Computed values

An O atom (bonded to 2 In, 1 Ga and 1 Zn at 1.93 to 2.26 Å) in InGaZnO$_4$ (amorphous, low density, 5.24 g/cm³) (no defects, quench #5) was studied in LAK on r2SCAN geometries (remark: such values missed their lab check; a learned potential made the glass), where its ¹⁷O NMR quadrupolar coupling parameter C_Q equals 2.32 MHz.